Formula, Space group, Functional, Result, measured
Cs2(S7O22)(SO3), P1, r²SCAN+rVV10, cell volume per atom 15.5 A^3/atom, -
vanadium(V) fluoride (VF5), P-4, r²SCAN+rVV10, enthalpy of formation -2.92 eV atom⁻¹, "VF5 (orthorhombic, Pnma): formation enthalpy = -1481 kJ/mol"
NbZnAl2, I-4m2, r2SCAN, total magnetic moment per atom 0.00 μ_B/atom, -
LuTi7N8, Fm-3m, r2SCAN, total magnetic moment per atom 0.00 μ_B/atom, -